Crystal; Case; Functional; Remark; Initial-state Zn 1s binding-energy shift (relative to its element's mean in the defect-free film) [eV]; Initial-state Zn 1s binding-energy shift (relative to the same atom without the defect) [eV]
am-InGaZnO4; "Zn atom (bonded to 4 O; 3.82 Å from the defect) at interstitial H (charge -1; as a hydroxyl; nearest metals Zn at 2.4 Å, Ga at 2.4 Å, Zn at 2.7 Å, In at 3.1 Å and In at 3.3 Å)"; r²SCAN; "not checked against measurements; a learned potential made the glass; metals trap two of the electrons, and in HSE06 such forms are almost never as stable as charge +1; includes a lasting rearrangement of the glass; without the cell's charged background, about 0.2 eV higher per unit of positive charge; with the core hole its sign may differ"; -0.36; 0.00